| Crystal | Case | Functional | Remark | Result |
|---|---|---|---|---|
| SiCl<sub>4</sub> on the Si-terminated PtSi(011) surface (axes b < a < c) with a precoverage of 5.7 Cl per nm² | A = 1.58 nm² | r2SCAN+rVV10//rev-vdW-DF2 | the same calculation in rev-vdW-DF2 missed its lab check on clean surfaces; the surface itself rearranges | adsorption energy (negative if bound) -0.32 eV; change in adsorption energy from the clean surface (positive if weaker) 0.12 eV |
| hexafluorobutadiene adsorbed on bare monoclinic HfO2(001) | adsorbed without dissociation, 0.95/nm² | rev-vdW-DF2//r2SCAN+rVV10 | not checked against measurements; the surface is metastable, as it has a lower form; at best metastable, as a reacted form is lower in r2SCAN+rVV10; a bond of the surface opens | adsorption energy (negative if bound) -1.82 eV |